First-principles data

Task: estimate the r2SCAN meta-GGA result for an ordered alloy with Ca on 1 of 16 Cu sites in Cu in Fm-3m (neutral Cu15Ca cell of symmetry Im-3m, in tension along [110], other stresses relaxed) (remark: not checked against measurements; earlier instabilities weren't tested).
Answer: ideal tensile strength (first peak of the true stress) 3.12 GPa, engineering tensile strain at the peak stress 6.1 % and change in the ideal tensile strength from the pure host's -42.7 %

Task: estimate the PBEsol on rescaled r²SCAN geometries result for the B-C pair (interstitial B and interstitial C) in Ru in P63/mmc (96-site supercell, 1.78 Å apart, sharing 3 host neighbours, B beside 6 Ru, C beside 6 Ru) (remark: not checked against measurements; may not be converged with the cell's size).
Answer: binding energy (positive if they attract) -0.151 eV

Q: What does HISS give for Ta_{Zr} in monoclinic zirconium oxide in P2_1/c (total spin moment of 0 μB in the +1 charge state and 1 μB in the 0 charge state)?
A: The mass-weighted displacement ΔQ between the charge states (+1/0) is 1.21 amu^½ Å and the largest displacement of an atom between the charge states (+1/0) is 0.11 Å.

Task: estimate the RPBE result for a single Ag adatom at a close-packed step of fcc Co(100).
Answer: distance to the nearest Co atom (at the step's foot) 2.70 Å, Bader charge (at the step's foot) -0.09 e and magnitude of its Hirshfeld spin moment (at the step's foot) 0.00 μB

Q: What does GGA-PBEsol give for interstitial S in alpha-quartz GeO2 in P3121 (in the lowest form on its migration path) (remark: a rival form or path lies close; not checked against measurements)?
A: The relaxation volume (charge +2, Fermi level at the valence band top) is 17.7 Å³ and the relaxation volume (charge +2, Fermi level at the conduction band bottom) is 27.7 Å³.

Task: estimate the HSE06 on r²SCAN geometries result for a Zn atom (bonded to 4 O; 2.33 Å from the defect) at interstitial H (charge -1; as a hydroxyl; nearest metals Zn at 2.3 Å, Ga at 2.4 Å, Ga at 2.5 Å, Zn at 2.6 Å and Ga at 3.3 Å) in amorphous Ga-Zn oxide (Ga:Zn = 2:1) (remark: such values missed their lab check; a learned potential made the glass; it may ionize in a larger cell; metals trap two of the electrons).
Answer: quadrupole coupling C_Q of ⁶⁷Zn 33.2 MHz

Task: estimate the ωB97X-D3(BJ) result for the gas-phase oxidative addition Ir(CH2CHCH2)(CO)3 + CH4 → IrH(CH2CHCH2)(CH3)(CO)3.
Answer: reaction entropy at 298 K and 1 bar -126.1 J/(mol K) and zero-point contribution to the reaction enthalpy 3.6 kJ/mol

Task: estimate the RPBE result for a single silver adatom at an A-type step, with its square microfacet, on Zr(0001) (remark: the same calculation in r2SCAN+rVV10 missed its lab check on metal adatoms; the slab's magnetism may be an artefact).
Answer: adsorption energy at the step's foot, from the free atom (negative if bound) -2.810 eV

Q: What does transition-state theory on HSE06-D3(BJ)//r²SCAN+rVV10 with a ωB97M-V cluster correction give for the reaction O-SiH2(SiH3)* + NH3 → O-SiH2(NH2)* + SiH4 (co-reactant's ligand exchange; following O-H* + Si3H8 → O-SiH2(SiH3)* + SiH4; the grafted Si is bonded to one O of the surface) on (101) surface of α-cristobalite SiO2 with 4.9 Q³ silanols per nm² (A_cell = 1.63 nm²) (remark: r2SCAN+rVV10 missed its lab check on barriers; a higher saddle may lie on the way)?
A: The log10 of the rate of crossing the barrier in s⁻¹ (from the gas at 1 Torr, per free site, 100 °C) is -10.8, the log10 of the rate of crossing the barrier in s⁻¹ (from the gas at 1 Torr, per free site, 200 °C) is -8.2, the log10 of the rate of crossing the barrier in s⁻¹ (from the gas at 1 Torr, per free site, 300 °C) is -6.4, the log10 of the rate of crossing the barrier in s⁻¹ (from the gas at 1 Torr, per free site, 400 °C) is -5.1, the log10 of the rate constant of crossing the barrier in s⁻¹ (from the adsorbed state, 100 °C) is -9.9 and the log10 of the rate constant of crossing the barrier in s⁻¹ (from the adsorbed state, 200 °C) is -5.3.

Q: What does LC-ωPBE-D3(BJ)/SMD//B3LYP-D4 give for Si–N bond scission in aqueous Si(NH2)3-NHSi(CH3)3, a molecular model of SiCN, by H2O with the aid of H3PO4 (3 added explicit waters, c(etchant) = 1 mol/L, associative path instead of the lowest path located) (remark: this method missed its lab check; rough, as a constrained structure stands in for a saddle; ωB97M-V's Si-N barriers are far below those from measured etch rates)?
A: The Gibbs energy barrier at 25 °C (largest rise from the reactants or any minimum reached first) is 51.2 kJ/mol.

Q: What does r²SCAN+rVV10 on r²SCAN geometries give for an added Co atom in a-Al2SiO5 (electron chemical potential at midgap) (remark: not checked against measurements; a learned potential made the glass)?
A: The most stable charge state is 2 e.

Q: What does r2SCAN meta-GGA give for an O atom (bonded to 2 In, 1 Ga and 1 Zn; to 2 In and 1 Zn without the defect; 2.82 Å from the defect) at interstitial H (charge -1; as a hydroxyl; nearest metals Zn at 2.3 Å, In at 2.5 Å, Zn at 2.6 Å, In at 2.8 Å and In at 2.8 Å) in amorphous multicomponent oxide with In, Ga and Zn cations in a mole ratio of 2:1:3 (remark: such values missed their lab check; a learned potential made the glass; it may ionize in a larger cell; metals trap two of the electrons, and in HSE06 such forms are almost never as stable as charge +1)?
A: The quadrupole coupling C_Q of ¹⁷O is -2.28 MHz and the field-gradient asymmetry η is 0.37.

Q: What does ωB97M-V//ωB97X-D3(BJ) give for the gas-phase protolysis Ir(cod)Cp + HI → Ir(cod)I + CpH (cod: 1,5-cyclooctadiene) (remark: this method missed its lab check on activation energies; the saddle lies below the separated products)?
A: The activation enthalpy at 298 K (from separated reactants, singlet path) is 78.7 kJ/mol.

Task: estimate the RPBE on r²SCAN geometries result for Ir_{P} in molybdenum monophosphide in P-6m2 (remark: not checked against measurements).
Answer: solution energy (against bulk Ir and bulk P) 3.67 eV

Task: estimate the r²SCAN + defect scattering theory result for an added Ga atom in cobalt disilicide in Fm-3m (occupying a Co site after displacing its Co atom) (remark: not checked against measurements; less reliable, as a host atom has left its site; probably only metastable against splitting into two defects).
Answer: residual resistivity in the dilute limit 14.7 μΩ cm per at.%

Q: What does LAK on r²SCAN geometries give for an In atom (with a share of the trapped electrons; neighbours O at 2.12, 2.18, 2.18, 2.30 and 2.45 Å; nearest metal Ga at 3.12 Å; 2.07 Å from the defect) at an O vacancy (charge 0; the missing O was bonded to 2 In and 1 Ga; nearest metals In at 1.9 Å, In at 2.1 Å, Ga at 2.1 Å, In at 3.4 Å and In at 3.5 Å) in amorphous In-Ga oxide (In:Ga = 3:1) (remark: such values missed their lab check, which had only other elements; a learned potential made the glass; it may ionize in a larger cell)?
A: The quadrupole coupling C_Q of ¹¹⁵In is -183 MHz and the field-gradient asymmetry η is 0.51.